Relaxed structures from a DFT study of interstitial Re inside the layer in free-standing monolayer 2H-MoS2

They can include metastable forms and reference structures, such as a clean host or a free molecule. Learned potentials proposed many of the starting structures, and made any amorphous part.

A slab (Mo36ReS72, net moment 1 μB), relaxed in HSE06:
109
Lattice="18.902 0 0 -9.451 16.3696 0 0 0 19" pbc="T T F"
S 7.511 15.253 7.717
S 0.005 2.164 7.79
S -7.553 15.282 7.766
S 3.18 1.837 8
S 6.323 1.824 7.998
S 9.453 1.821 8.007
S 12.583 1.823 8
S 15.733 1.829 8.009
S -1.599 4.614 7.999
S 1.604 4.615 7.999
S 4.74 4.563 8.001
S 7.883 4.553 8.006
S 11.024 4.552 8.007
S 14.167 4.558 8.004
S -3.153 7.293 8.008
S 0 7.299 8.006
S 3.153 7.294 8.006
S 6.303 7.277 8.009
S 9.453 7.274 8.008
S 12.601 7.276 8.01
S -4.71 9.99 8.008
S -1.571 10.004 8.011
S 1.567 10.003 8.011
S 4.706 9.988 8.007
S 7.871 9.99 8.002
S 11.03 9.992 8.005
S -6.251 12.675 7.999
S -3.126 12.717 8.004
S -0.003 12.723 8.01
S 3.12 12.714 8.002
S 6.246 12.668 8.003
S 9.45 12.718 8.013
S 4.641 15.447 8.002
S -4.647 15.451 7.998
S -1.555 15.452 8.004
S 1.552 15.451 8.005
Mo 9.414 16.33 8.322
Mo 6.338 0.001 9.55
Mo 4.746 2.738 9.54
Mo 14.161 2.732 9.544
Mo -1.593 2.796 9.529
Mo 1.605 2.79 9.523
Mo 9.448 10.902 9.546
Mo -7.818 13.598 9.529
Mo -4.691 13.623 9.548
Mo 4.682 13.617 9.549
Mo 7.814 13.605 9.527
Mo 6.238 16.342 9.523
Mo -6.233 16.362 9.519
Mo 9.45 -0.001 9.558
Mo 12.561 0 9.552
Mo 7.884 2.735 9.553
Mo 11.022 2.733 9.555
Mo -3.162 5.483 9.555
Mo 0.001 5.489 9.55
Mo 3.167 5.485 9.553
Mo 6.31 5.461 9.554
Mo 9.453 5.459 9.556
Mo 12.596 5.46 9.556
Mo -4.724 8.185 9.561
Mo -1.575 8.193 9.562
Mo 1.575 8.193 9.561
Mo 4.723 8.184 9.56
Mo 7.877 8.181 9.556
Mo 11.026 8.181 9.556
Mo -6.282 10.888 9.555
Mo -3.141 10.907 9.561
Mo -0.002 10.911 9.564
Mo 3.137 10.905 9.561
Mo 6.28 10.881 9.554
Mo -1.567 13.636 9.559
Mo 1.562 13.633 9.56
Re 9.409 16.321 10.553
S 3.167 1.826 11.056
S 6.311 1.826 11.097
S 9.452 1.823 11.104
S 12.592 1.823 11.1
S 15.743 1.819 11.057
S 11.024 4.55 11.105
S 14.17 4.548 11.1
S -1.592 4.587 11.094
S 1.599 4.584 11.088
S 4.737 4.551 11.098
S 7.881 4.55 11.104
S -3.154 7.286 11.112
S 0 7.287 11.111
S 3.153 7.285 11.111
S 6.305 7.274 11.105
S 9.452 7.274 11.105
S 12.598 7.274 11.107
S -4.716 9.994 11.111
S -1.573 10.003 11.115
S 1.57 10.002 11.114
S 4.713 9.991 11.111
S 7.876 9.997 11.101
S 11.024 10 11.1
S -6.268 12.695 11.093
S -3.137 12.725 11.11
S -0.003 12.727 11.113
S 3.13 12.721 11.112
S 6.263 12.687 11.088
S 9.448 12.73 11.057
S -4.676 15.462 11.083
S -1.563 15.457 11.109
S 1.558 15.456 11.11
S 4.667 15.455 11.084
S 0.008 2.086 11.22
S -7.614 15.324 11.237
S 7.572 15.291 11.283

A slab (Mo36ReS72, charge -1, net moment 2 μB), relaxed in r2SCAN+rVV10:
109
Lattice="19.0338 0 0 -9.5169 16.4837 0 0 0 19" pbc="T T F"
S 0.001 2.197 7.755
S -7.614 15.385 7.755
S 7.615 15.385 7.755
S 3.184 1.838 7.986
S 6.358 1.833 7.98
S 9.518 1.831 7.984
S 12.677 1.833 7.98
S 15.851 1.838 7.986
S 4.766 4.589 7.98
S 7.934 4.58 7.983
S 11.101 4.58 7.983
S 14.269 4.589 7.98
S -1.612 4.654 7.975
S 1.613 4.654 7.975
S -3.173 7.349 7.981
S 3.175 7.349 7.981
S 6.345 7.327 7.984
S 9.518 7.323 7.983
S 12.691 7.327 7.984
S 0.001 7.356 7.98
S -4.739 10.061 7.981
S -1.579 10.077 7.985
S 1.581 10.077 7.985
S 4.741 10.061 7.981
S 7.926 10.062 7.98
S 11.109 10.062 7.98
S -6.292 12.761 7.975
S -3.146 12.806 7.98
S 0.001 12.813 7.985
S 3.147 12.806 7.98
S 6.293 12.761 7.975
S 9.518 12.807 7.986
S -4.68 15.553 7.975
S -1.565 15.558 7.981
S 1.567 15.558 7.981
S 4.681 15.553 7.976
Mo 0.001 0 8.331
Mo 7.936 2.75 9.538
Mo 11.099 2.75 9.538
Mo -1.603 2.828 9.515
Mo 1.604 2.828 9.515
Mo 4.769 2.753 9.529
Mo 14.266 2.753 9.529
Mo -3.184 5.53 9.538
Mo 0.001 5.538 9.535
Mo 3.186 5.529 9.538
Mo 6.349 5.497 9.538
Mo 9.518 5.495 9.539
Mo 12.686 5.497 9.538
Mo -4.755 8.244 9.542
Mo 4.756 8.244 9.542
Mo 7.931 8.237 9.538
Mo 11.104 8.237 9.538
Mo -1.585 8.256 9.544
Mo 1.586 8.256 9.544
Mo -6.32 10.961 9.538
Mo -3.159 10.983 9.544
Mo 0.001 10.989 9.546
Mo 3.16 10.983 9.544
Mo 6.322 10.961 9.538
Mo 9.518 10.977 9.529
Mo -7.869 13.681 9.515
Mo -4.72 13.715 9.535
Mo -1.574 13.729 9.544
Mo 1.575 13.729 9.544
Mo 4.721 13.715 9.535
Mo 7.87 13.681 9.516
Mo -6.265 16.458 9.515
Mo -3.135 16.477 9.538
Mo 0.001 16.481 9.542
Mo 3.136 16.478 9.538
Mo 6.267 16.459 9.516
Re 0.001 0 10.618
S 3.177 1.834 11.055
S 6.35 1.835 11.09
S 9.518 1.834 11.095
S 12.685 1.835 11.09
S 15.858 1.834 11.055
S -1.606 4.632 11.087
S 1.607 4.632 11.087
S 4.765 4.582 11.09
S 7.933 4.58 11.094
S 11.102 4.58 11.094
S 14.27 4.582 11.09
S -3.174 7.342 11.102
S 0.001 7.347 11.103
S 3.175 7.342 11.102
S 6.347 7.325 11.095
S 9.518 7.324 11.094
S 12.688 7.325 11.095
S -4.745 10.063 11.102
S -1.581 10.076 11.105
S 1.582 10.076 11.105
S 4.746 10.063 11.102
S 7.932 10.067 11.09
S 11.103 10.067 11.09
S -6.308 12.776 11.087
S -3.154 12.81 11.103
S 0.001 12.816 11.105
S 3.155 12.81 11.103
S 6.31 12.776 11.087
S 9.518 12.816 11.055
S -4.701 15.559 11.087
S -1.57 15.562 11.102
S 1.572 15.562 11.102
S 4.703 15.559 11.087
S 0.001 2.135 11.245
S -7.667 15.416 11.245
S 7.669 15.417 11.245

A slab (Mo36ReS72, charge -1), relaxed in r2SCAN+rVV10:
109
Lattice="19.0338 0 0 -9.5169 16.4837 0 0 0 19" pbc="T T F"
S -7.535 15.336 7.685
S -0.024 2.126 7.782
S 7.665 15.44 7.785
S 12.659 1.835 7.949
S 15.812 1.857 7.941
S -1.618 4.645 7.942
S 1.601 4.638 7.942
S 14.255 4.6 7.948
S 6.3 12.775 7.942
S 4.684 15.56 7.942
S 3.177 1.821 7.974
S 6.355 1.828 7.957
S 9.509 1.83 7.958
S 4.76 4.576 7.96
S 7.926 4.58 7.959
S 11.09 4.584 7.956
S -3.173 7.344 7.95
S 0.002 7.345 7.952
S 3.175 7.339 7.955
S 6.342 7.325 7.96
S 9.511 7.326 7.959
S 12.684 7.329 7.958
S -4.733 10.052 7.955
S -1.572 10.069 7.956
S 1.587 10.071 7.956
S 4.746 10.062 7.955
S 7.931 10.069 7.96
S 11.109 10.061 7.957
S -6.278 12.743 7.962
S -3.133 12.796 7.952
S 0.009 12.807 7.956
S 3.156 12.807 7.953
S 9.526 12.817 7.974
S -4.661 15.545 7.962
S -1.557 15.553 7.955
S 1.568 15.556 7.951
Mo -9.414 16.425 8.338
Mo 15.765 0.017 9.482
Mo 4.767 2.739 9.511
Mo 7.93 2.748 9.515
Mo 1.594 2.829 9.494
Mo 11.088 2.752 9.511
Mo 14.244 2.763 9.496
Mo 17.382 2.82 9.481
Mo -3.19 5.527 9.506
Mo -0.003 5.523 9.505
Mo 3.175 5.518 9.511
Mo 6.343 5.495 9.515
Mo 9.51 5.496 9.514
Mo 12.676 5.501 9.51
Mo -4.753 8.237 9.515
Mo -1.583 8.247 9.514
Mo 1.587 8.249 9.515
Mo 4.756 8.241 9.516
Mo 7.927 8.239 9.515
Mo 11.1 8.238 9.515
Mo -6.312 10.945 9.515
Mo -3.15 10.974 9.517
Mo 0.008 10.982 9.517
Mo 3.165 10.981 9.515
Mo 6.324 10.972 9.511
Mo 9.527 10.982 9.511
Mo -7.847 13.686 9.505
Mo -4.699 13.7 9.515
Mo -1.563 13.721 9.517
Mo 1.581 13.728 9.515
Mo 4.731 13.722 9.505
Mo 7.864 13.684 9.495
Mo -6.261 16.431 9.506
Mo -3.12 16.474 9.515
Mo 0.005 16.478 9.515
Mo 3.134 16.479 9.506
Re -9.371 16.401 10.599
S 3.169 1.82 11.037
S 15.827 1.849 11.03
S 9.523 12.824 11.037
S 6.352 1.83 11.071
S 9.513 1.832 11.07
S 12.672 1.837 11.061
S -1.615 4.617 11.055
S 1.595 4.619 11.065
S 4.756 4.574 11.065
S 7.927 4.58 11.07
S 11.094 4.582 11.068
S 14.26 4.587 11.061
S -3.172 7.335 11.074
S 0 7.335 11.071
S 3.173 7.335 11.074
S 6.343 7.324 11.071
S 9.512 7.325 11.07
S 12.685 7.325 11.069
S -4.734 10.051 11.077
S -1.572 10.066 11.077
S 1.588 10.07 11.077
S 4.75 10.065 11.074
S 7.932 10.073 11.065
S 11.106 10.063 11.071
S -6.285 12.751 11.064
S -3.135 12.797 11.08
S 0.011 12.809 11.077
S 3.163 12.813 11.072
S 6.312 12.79 11.066
S -4.67 15.547 11.064
S -1.557 15.554 11.078
S 1.577 15.56 11.074
S 4.71 15.571 11.056
S -0.032 2.063 11.164
S 7.716 15.479 11.164
S -7.55 15.346 11.315

A slab (Mo36ReS72, charge -1, net moment 2 μB), relaxed in HSE06:
109
Lattice="18.902 0 0 -9.451 16.3696 0 0 0 19" pbc="T T F"
S 0 2.2 7.757
S -7.545 15.269 7.756
S 7.546 15.27 7.757
S 3.16 1.824 7.999
S 6.313 1.819 7.992
S 9.451 1.817 7.997
S 12.589 1.819 7.992
S 15.742 1.825 8
S 7.878 4.548 7.995
S 11.024 4.548 7.995
S -1.601 4.622 7.99
S 1.602 4.622 7.99
S 4.732 4.558 7.992
S 14.17 4.558 7.992
S -3.151 7.297 7.995
S 0 7.305 7.994
S 3.152 7.297 7.995
S 6.3 7.276 7.997
S 9.451 7.272 7.995
S 12.603 7.276 7.997
S -4.706 9.991 7.995
S -1.568 10.007 7.999
S 1.569 10.007 7.999
S 4.707 9.991 7.995
S 7.87 9.992 7.992
S 11.032 9.992 7.992
S -6.248 12.671 7.989
S -3.124 12.717 7.994
S 0 12.724 7.999
S 3.125 12.717 7.994
S 6.249 12.672 7.99
S 9.451 12.72 7.999
S -4.647 15.445 7.99
S -1.555 15.45 7.995
S 4.648 15.445 7.99
S 1.556 15.45 7.995
Mo 0.001 0 8.315
Mo 4.735 2.734 9.533
Mo 7.88 2.731 9.542
Mo 11.022 2.731 9.542
Mo 14.167 2.734 9.533
Mo -1.589 2.806 9.519
Mo 1.589 2.806 9.519
Mo -3.163 5.491 9.543
Mo 0 5.5 9.541
Mo 3.164 5.491 9.543
Mo 6.305 5.459 9.542
Mo 9.451 5.456 9.542
Mo 12.597 5.459 9.542
Mo -4.722 8.186 9.547
Mo 4.723 8.186 9.548
Mo 7.876 8.18 9.542
Mo 11.026 8.18 9.542
Mo -6.277 10.884 9.543
Mo -3.138 10.907 9.55
Mo 6.278 10.884 9.543
Mo 9.451 10.902 9.533
Mo -7.815 13.59 9.518
Mo -4.687 13.619 9.54
Mo -1.563 13.633 9.55
Mo 1.564 13.634 9.55
Mo 4.688 13.619 9.54
Mo 7.816 13.59 9.519
Mo -6.226 16.342 9.518
Mo 6.226 16.343 9.519
Mo -3.114 16.364 9.543
Mo 0 16.366 9.548
Mo 3.114 16.364 9.543
Mo -1.574 8.198 9.55
Mo 1.575 8.198 9.55
Mo 0 10.913 9.552
Mo 3.138 10.907 9.55
Re 0.001 0.001 10.595
S 3.153 1.82 11.048
S 15.749 1.82 11.049
S 9.452 12.729 11.048
S 6.306 1.823 11.087
S 9.451 1.822 11.091
S 12.597 1.823 11.087
S 4.732 4.549 11.087
S 7.878 4.548 11.09
S 11.024 4.548 11.09
S 14.171 4.549 11.087
S -1.596 4.598 11.082
S 1.596 4.598 11.083
S -3.153 7.291 11.1
S 0 7.295 11.101
S 3.153 7.291 11.1
S 6.304 7.274 11.092
S 9.451 7.273 11.09
S 12.599 7.274 11.091
S -4.713 9.993 11.1
S -1.571 10.006 11.103
S 1.571 10.006 11.103
S 4.714 9.994 11.1
S 7.877 9.997 11.087
S 11.025 9.997 11.087
S -6.267 12.689 11.082
S -3.133 12.722 11.101
S 0 12.727 11.103
S 3.133 12.722 11.101
S 6.268 12.689 11.083
S -4.671 15.452 11.082
S -1.56 15.454 11.1
S 1.561 15.455 11.1
S 4.672 15.453 11.083
S 0 2.13 11.244
S -7.607 15.305 11.243
S 7.608 15.305 11.243

A slab (Mo36ReS72, charge -1), relaxed in HSE06:
109
Lattice="18.902 0 0 -9.451 16.3696 0 0 0 19" pbc="T T F"
S 0.001 2.184 7.758
S -7.548 15.277 7.759
S 7.549 15.276 7.76
S 3.165 1.826 7.994
S 6.315 1.821 7.987
S 9.451 1.819 7.991
S 12.588 1.821 7.987
S 15.738 1.826 7.994
S 7.879 4.549 7.99
S 11.023 4.549 7.99
S -1.601 4.618 7.982
S 1.601 4.618 7.982
S 4.734 4.558 7.986
S 14.168 4.558 7.986
S -3.152 7.296 7.987
S 0 7.303 7.985
S 3.152 7.297 7.987
S 6.301 7.277 7.991
S 9.451 7.273 7.989
S 12.602 7.277 7.991
S -4.707 9.992 7.988
S -1.569 10.007 7.991
S 1.569 10.007 7.991
S 4.708 9.992 7.988
S 7.871 9.993 7.986
S 11.031 9.994 7.986
S -6.249 12.674 7.984
S -3.124 12.717 7.986
S 0 12.725 7.991
S 3.125 12.717 7.987
S 6.25 12.674 7.984
S 9.451 12.722 7.997
S -4.646 15.446 7.984
S 4.647 15.446 7.984
S -1.554 15.451 7.988
S 1.555 15.451 7.988
Mo 9.451 16.361 8.334
Mo 4.738 2.735 9.528
Mo 7.881 2.732 9.537
Mo 11.021 2.732 9.537
Mo 14.165 2.735 9.528
Mo -1.591 2.803 9.513
Mo 1.592 2.804 9.514
Mo -3.163 5.49 9.535
Mo 0 5.498 9.532
Mo 3.164 5.49 9.535
Mo 6.306 5.46 9.536
Mo 9.451 5.458 9.537
Mo 12.597 5.46 9.536
Mo -4.722 8.186 9.54
Mo -1.574 8.197 9.541
Mo 1.574 8.198 9.541
Mo 4.723 8.186 9.54
Mo 7.876 8.181 9.537
Mo 11.026 8.181 9.537
Mo -6.277 10.885 9.536
Mo -3.137 10.907 9.542
Mo 0 10.912 9.544
Mo 3.138 10.907 9.542
Mo 6.277 10.885 9.536
Mo 9.451 10.903 9.529
Mo -7.814 13.591 9.516
Mo -4.686 13.62 9.534
Mo -1.563 13.633 9.542
Mo 1.563 13.634 9.542
Mo 4.687 13.62 9.534
Mo 7.814 13.591 9.516
Mo -6.221 16.346 9.516
Mo 6.221 16.346 9.516
Mo -3.112 16.364 9.537
Mo 0 16.366 9.541
Mo 3.113 16.364 9.537
Re 9.451 16.359 10.606
S 3.156 1.823 11.045
S 15.747 1.823 11.045
S 9.451 12.73 11.044
S 6.307 1.823 11.082
S 9.451 1.822 11.086
S 12.595 1.823 11.082
S 7.878 4.549 11.085
S 11.024 4.549 11.085
S -1.595 4.596 11.074
S 1.596 4.597 11.074
S 4.732 4.551 11.081
S 14.171 4.551 11.081
S -3.152 7.29 11.091
S 0 7.294 11.092
S 3.153 7.29 11.091
S 6.303 7.275 11.085
S 9.451 7.274 11.084
S 12.6 7.275 11.085
S -4.712 9.993 11.092
S -1.57 10.005 11.095
S 1.571 10.005 11.095
S 4.713 9.993 11.092
S 7.877 9.998 11.081
S 11.026 9.998 11.081
S -6.265 12.688 11.076
S -3.132 12.721 11.093
S 0 12.726 11.095
S 3.132 12.721 11.093
S 6.265 12.688 11.076
S -4.667 15.452 11.077
S -1.559 15.454 11.093
S 1.56 15.454 11.093
S 4.667 15.452 11.077
S 0 2.125 11.237
S -7.599 15.304 11.242
S 7.598 15.304 11.242

A slab (Mo36ReS72, charge -2, net moment 1 μB), relaxed in r2SCAN+rVV10:
109
Lattice="19.0338 0 0 -9.5169 16.4837 0 0 0 19" pbc="T T F"
S -0.003 2.193 7.758
S -7.619 15.384 7.758
S 7.612 15.383 7.758
S 3.182 1.837 7.984
S 6.353 1.831 7.981
S 9.514 1.829 7.986
S 12.675 1.831 7.982
S 15.845 1.837 7.984
S 4.763 4.585 7.981
S 7.931 4.578 7.985
S 11.096 4.578 7.985
S 14.264 4.585 7.981
S -1.615 4.651 7.976
S 1.608 4.651 7.976
S -3.179 7.346 7.983
S 3.172 7.346 7.984
S 6.341 7.324 7.986
S 9.514 7.32 7.985
S 12.686 7.324 7.986
S -0.003 7.352 7.981
S -4.745 10.057 7.983
S -1.583 10.075 7.988
S 1.576 10.075 7.988
S 4.738 10.057 7.984
S 7.924 10.06 7.982
S 11.103 10.06 7.981
S -6.296 12.759 7.976
S -3.151 12.804 7.981
S -0.003 12.811 7.988
S 3.144 12.804 7.982
S 6.289 12.759 7.977
S 9.513 12.803 7.984
S -4.685 15.55 7.976
S -1.569 15.558 7.983
S 1.562 15.558 7.984
S 4.678 15.55 7.977
Mo 9.513 16.481 8.335
Mo 4.762 2.749 9.529
Mo 7.932 2.747 9.538
Mo 11.095 2.747 9.538
Mo 14.265 2.749 9.529
Mo -1.614 2.825 9.515
Mo 1.607 2.825 9.515
Mo -3.187 5.524 9.537
Mo -0.003 5.536 9.534
Mo 3.181 5.524 9.537
Mo 6.346 5.495 9.538
Mo 9.514 5.492 9.538
Mo 12.682 5.495 9.538
Mo 4.755 8.24 9.542
Mo 7.927 8.234 9.538
Mo 11.1 8.234 9.538
Mo 14.272 8.24 9.542
Mo -1.588 8.251 9.543
Mo 1.581 8.251 9.543
Mo -6.326 10.961 9.537
Mo -3.165 10.983 9.543
Mo -0.003 10.987 9.546
Mo 3.158 10.983 9.544
Mo 6.319 10.96 9.537
Mo 9.513 10.979 9.529
Mo -7.877 13.673 9.515
Mo -4.724 13.712 9.534
Mo -1.581 13.727 9.543
Mo 1.574 13.727 9.544
Mo 4.717 13.712 9.534
Mo 7.87 13.673 9.515
Mo -6.266 16.463 9.515
Mo -3.142 16.476 9.537
Mo -0.003 16.481 9.542
Mo 3.135 16.476 9.537
Mo 6.259 16.462 9.515
Re 9.513 16.481 10.621
S 3.174 1.832 11.056
S 6.345 1.833 11.088
S 9.514 1.832 11.093
S 12.682 1.834 11.088
S 15.853 1.832 11.056
S -1.61 4.629 11.085
S 1.603 4.629 11.085
S 4.761 4.578 11.088
S 7.93 4.578 11.092
S 11.097 4.578 11.092
S 14.266 4.578 11.088
S -3.18 7.339 11.099
S -0.003 7.343 11.1
S 3.173 7.339 11.1
S 6.344 7.322 11.093
S 9.514 7.321 11.092
S 12.683 7.322 11.093
S -4.75 10.06 11.099
S -1.585 10.074 11.102
S 1.578 10.074 11.102
S 4.744 10.06 11.1
S 7.929 10.066 11.088
S 11.098 10.066 11.088
S -6.312 12.775 11.085
S -3.159 12.809 11.1
S -0.003 12.813 11.102
S 3.152 12.809 11.101
S 6.305 12.774 11.085
S 9.514 12.813 11.056
S -4.706 15.557 11.084
S -1.574 15.561 11.099
S 1.567 15.561 11.1
S 4.699 15.557 11.085
S -0.003 2.133 11.242
S -7.671 15.414 11.241
S 7.664 15.413 11.242

A slab (Mo36ReS72, charge -2, net moment 1 μB), relaxed in r2SCAN+rVV10:
109
Lattice="19.0338 0 0 -9.5169 16.4837 0 0 0 19" pbc="T T F"
S 0 2.156 7.522
S 6.34 1.843 7.807
S 12.695 1.844 7.807
S 9.517 1.856 7.792
S 4.77 4.588 7.822
S 7.938 4.614 7.831
S 11.097 4.614 7.832
S 14.265 4.589 7.823
S -1.617 4.655 7.771
S 1.618 4.656 7.77
S -3.19 7.345 7.818
S 3.191 7.345 7.818
S 0.001 7.356 7.785
S -1.59 10.069 7.803
S 1.591 10.069 7.802
S -3.169 12.799 7.829
S 0.001 12.803 7.782
S 3.17 12.8 7.828
S -1.584 15.56 7.778
S 1.585 15.56 7.778
S 3.182 1.765 7.852
S 15.852 1.766 7.851
S 6.373 7.364 7.871
S 9.518 7.383 7.9
S 12.662 7.364 7.872
S -4.769 10.071 7.872
S 4.771 10.072 7.872
S -6.322 12.793 7.937
S 6.324 12.794 7.937
S -4.773 15.542 7.888
S 4.774 15.542 7.888
S 7.971 10.145 7.982
S 11.064 10.145 7.982
S -7.882 15.468 8.026
S 7.885 15.469 8.026
S 9.518 12.939 8.177
Re 0.002 0.311 9.024
Mo 9.518 0.004 9.329
Mo -1.56 2.819 9.291
Mo 1.56 2.821 9.29
Mo 0.001 5.531 9.329
Mo -1.561 13.726 9.348
Mo 1.562 13.726 9.348
Mo 6.387 0.002 9.357
Mo 12.648 0.002 9.357
Mo 4.756 2.752 9.371
Mo 7.933 2.76 9.36
Mo 11.102 2.76 9.36
Mo 14.279 2.753 9.372
Mo -3.176 5.517 9.366
Mo 3.177 5.517 9.365
Mo 6.347 5.505 9.394
Mo 9.517 5.511 9.407
Mo 12.688 5.505 9.394
Mo -4.743 8.234 9.41
Mo -1.58 8.244 9.361
Mo 1.581 8.244 9.361
Mo 4.745 8.234 9.409
Mo -3.138 10.971 9.392
Mo 0.001 10.979 9.353
Mo 3.14 10.971 9.392
Mo 7.929 8.262 9.472
Mo 11.105 8.262 9.472
Mo -6.286 10.969 9.495
Mo 6.288 10.969 9.494
Mo -4.686 13.685 9.451
Mo 4.688 13.685 9.451
Mo -6.294 16.446 9.51
Mo 6.295 16.447 9.509
Mo 9.517 11.042 9.595
Mo -7.687 13.646 9.699
Mo 7.689 13.647 9.699
S 0.001 1.793 10.821
Mo 9.518 15.469 10.829
S 6.353 1.839 10.913
S 9.517 1.828 10.899
S 12.681 1.839 10.914
S 3.133 1.887 10.919
S 15.901 1.886 10.92
S -1.568 4.599 10.893
S 1.569 4.6 10.893
S 4.749 4.578 10.929
S 7.929 4.571 10.94
S 11.106 4.571 10.94
S 14.286 4.578 10.93
S -3.143 7.318 10.939
S 0.001 7.325 10.911
S 3.145 7.318 10.938
S -1.553 10.057 10.929
S 1.555 10.057 10.929
S 0.001 12.811 10.907
S -1.548 15.567 10.898
S 1.549 15.567 10.898
S 6.321 7.311 10.978
S 9.517 7.314 11.003
S 12.713 7.311 10.978
S -4.676 10.026 10.989
S 4.677 10.026 10.989
S -3.07 12.794 10.956
S 3.072 12.794 10.955
S -4.603 15.565 10.964
S 4.604 15.565 10.964
S 7.893 10.062 11.073
S 11.142 10.062 11.073
S -6.104 12.689 11.138
S 6.106 12.689 11.138
S 9.517 12.899 11.188
S -7.325 15.336 11.478
S 7.327 15.336 11.477

A slab (Mo36ReS72, charge -2, net moment 3 μB), relaxed in r2SCAN+rVV10:
109
Lattice="19.0338 0 0 -9.5169 16.4837 0 0 0 19" pbc="T T F"
S -0.001 2.194 7.76
S -7.617 15.385 7.76
S 7.615 15.385 7.759
S 3.185 1.838 7.983
S 6.355 1.833 7.981
S 9.516 1.83 7.985
S 12.677 1.833 7.981
S 15.847 1.839 7.983
S 4.765 4.586 7.981
S 7.933 4.579 7.984
S 11.099 4.58 7.984
S 14.267 4.586 7.981
S -1.613 4.652 7.976
S 1.611 4.652 7.976
S -3.177 7.347 7.983
S 3.174 7.346 7.983
S 6.343 7.325 7.985
S 9.516 7.321 7.984
S 12.688 7.325 7.985
S -0.001 7.353 7.981
S -4.742 10.058 7.983
S -1.581 10.076 7.987
S 1.579 10.076 7.987
S 4.74 10.058 7.982
S 7.926 10.061 7.98
S 11.106 10.061 7.981
S -6.294 12.76 7.976
S -3.149 12.805 7.981
S -0.001 12.812 7.987
S 3.147 12.805 7.98
S 6.292 12.76 7.975
S 9.516 12.804 7.983
S -4.682 15.552 7.976
S -1.567 15.559 7.983
S 1.564 15.559 7.982
S 4.68 15.552 7.975
Mo 19.032 -0.001 8.337
Mo 9.516 -0.001 9.541
Mo 4.764 2.75 9.529
Mo 7.935 2.748 9.537
Mo 11.097 2.748 9.537
Mo 14.268 2.75 9.529
Mo -1.613 2.826 9.515
Mo 1.611 2.826 9.515
Mo -3.185 5.525 9.537
Mo -0.001 5.537 9.534
Mo 3.183 5.525 9.537
Mo 6.348 5.497 9.537
Mo 9.516 5.493 9.538
Mo 12.684 5.497 9.537
Mo 4.758 8.24 9.541
Mo 7.929 8.236 9.537
Mo 11.103 8.236 9.537
Mo 14.274 8.241 9.541
Mo -1.585 8.251 9.543
Mo 1.583 8.251 9.543
Mo -6.324 10.962 9.537
Mo -3.163 10.985 9.543
Mo -0.001 10.988 9.545
Mo 3.161 10.984 9.542
Mo 6.321 10.962 9.536
Mo 9.516 10.98 9.529
Mo -7.876 13.673 9.515
Mo -4.721 13.713 9.534
Mo -1.579 13.728 9.543
Mo 1.577 13.728 9.542
Mo 4.719 13.713 9.533
Mo 7.873 13.672 9.514
Mo -6.263 16.466 9.515
Mo -3.14 16.477 9.537
Mo 3.137 16.477 9.536
Mo 6.261 16.466 9.514
Re 9.515 16.482 10.622
S 3.177 1.834 11.057
S 6.348 1.835 11.088
S 9.516 1.833 11.093
S 12.684 1.834 11.087
S 15.855 1.833 11.057
S -1.608 4.631 11.085
S 1.606 4.631 11.085
S 4.763 4.579 11.088
S 7.932 4.579 11.091
S 11.1 4.579 11.091
S 14.269 4.579 11.088
S -3.177 7.341 11.099
S -0.001 7.344 11.1
S 3.175 7.341 11.099
S 6.346 7.324 11.093
S 9.516 7.322 11.091
S 12.686 7.324 11.093
S -4.748 10.061 11.099
S -1.583 10.075 11.101
S 1.581 10.075 11.1
S 4.746 10.061 11.098
S 7.931 10.067 11.087
S 11.1 10.067 11.088
S -6.31 12.775 11.084
S -3.157 12.81 11.1
S -0.001 12.814 11.1
S 3.155 12.81 11.099
S 6.307 12.775 11.083
S 9.516 12.813 11.057
S -4.703 15.558 11.085
S -1.571 15.562 11.099
S 1.569 15.562 11.098
S 4.701 15.558 11.084
S -0.001 2.135 11.241
S -7.668 15.415 11.241
S 7.665 15.414 11.24
